Computed values

PET-MAD-S 1.6 (machine-learned potential) gives Ag2CuSiS2Se2 (C2) a heat of formation of -0.4 eV atom⁻¹. rSCAN predicts that PbSi5C3Ge3 (P3m1) has a V/N of 16 A^3/atom. WC gives Pd3Al (Pm-3m) a theoretical Eg of 0.0 eV. PBEsol gives Co2NiCu (P21/m) (-1.5% uniaxial strain along [100]) an average DOS within approximately ±0.2 eV of the Fermi level of 1.019 states/eV per atom, a degree of spin polarisation around EF of -66.91 %, a maximum atom-resolved spin moment of 1.647 Bohr magnetons, an E_strain of 1.947 meV atom⁻¹ and a uniaxial stress (+ tensile, − compressive) of -3.983 GPa. TASK gives KCuC2N2 (R-3m) (remark: doubtful) a hole eff. mass (directional harmonic avg.) of 7.337 m_e. r2SCAN gives Fe5Al6 (Immm) (-1% biaxial strain in the (010) plane) an average DOS within approximately ±0.4 eV of the Fermi level of 0.635 states/eV per atom, a degree of spin polarisation around EF of -41.89 % and a maximum atom-resolved spin moment of 2.179 Bohr magnetons. vdW-DF-C09 predicts that HfTiVTe6 (P3m1) (remark: doubtful: it includes the strain energy of another functional's geometry) has a heat of formation of -0.6 eV atom⁻¹. PBEsol gives La2YCu3O6 (C2/m) (+3% biaxial strain parallel to (001)) a lattice parameter a of 16.05 Å, a cell parameter along the b axis of 3.822 Å, a lattice parameter c of 6.783 Å, a ρ of 5.280 g/cm^3, an average nearest-neighbour interatomic distance of 1.944 Å and a shortest O nearest-neighbour distance of 1.799 Å. r2SCAN predicts that PbTaNO2 (Imma) has a V/N of 13 A^3/atom. LDA gives MoWCo4Ni2 (Cmmm) an average DOS within approximately ±0.2 eV of the Fermi level of 1.227 states/eV per atom. SevenNet-l3i5 (machine-learned potential) predicts that AlCu5 (P2/m) has a lowest optical phonon frequency at Γ (imaginary shown as negative) of 86.64 1/cm. HSE06 gives Zn3InBiSe6 (R3) an effective mass of electrons of 0.24 m_e.